At the PBEsol+U level, LiAg3TiS4 (#215) shows an ε_s of 18.7.
At the HISS level, Cd4S3Se (I4/mmm) (-1% uniaxial strain along [100]) shows a calculated E_g^dir of 2.239 eV, a strain energy E_s of 0.681 meV atom⁻¹ and a uniaxial stress (tension positive) of -1.067 GPa.
According to PBEsol+D3(BJ), Cs3TlF4 (#160) has an average electron effective mass of 0.61 m₀.
At the DFT (PBEsol) level, orthorhombic ZnCu2SiS4 shows an ε_s of 9.7.
According to DFT (PBEsol), Rb3VSe4 (#217) has a lowest zone-centre optic mode frequency (negative when imaginary) of 39.93 cm^-1 and a birefringence n_∥ − n_⊥ relative to the optic axis of 0.000.
At the r2SCAN meta-GGA level, TaMoPd10 (C2/m) shows a lowest zone-centre optic mode frequency (negative when imaginary) of 72.57 cm^-1.
According to WC, Mg2CdSe3 (#36) has a calculated electronic band gap of 1.94 eV.
According to PET-MAD-S 1.6+D3(BJ) (machine-learned potential), Li3N (Pm-3m) (-1.5% uniaxial strain along [001]) has a strain energy E_s of 1.239 meV atom⁻¹ and a uniaxial stress (tension positive) of -1.916 GPa.